* diamond cubic Si, complex of substitutional sulfur and substitutional selenium, charge 0, atom: Se with 3 Si at 2.41 to 2.42 Å, part of the defect: r2SCAN ΔSCF (remark: such values missed their lab check, which had only other elements; one k-point can split like atoms by about 0.3 eV) Se 3d BE shift due to initial-state effects, relative to the Se-on-Si defect at q = 0 -0.61 eV